Simulation summary

r²SCAN gives ScCu2Al3 in #191 a density of states within about 0.4 eV of the Fermi level of 0.276 states/eV per atom. PBEsol+SOC gives YErPd2As2P2 in #99 (1 + 1 superlattice) (remark: doubtful) a density of states within about 0.4 eV of the Fermi level of 1.217 states/eV per atom. OFR2 predicts that Ca2AuO3 in #12 has a density of states within about 0.4 eV of the Fermi level of 0.089 states/eV per atom. rev-vdW-DF2 predicts that CoRuCuAl2 in #99 (1 + 1 superlattice) has a density of states within about 0.4 eV of the Fermi level of 0.784 states/eV per atom.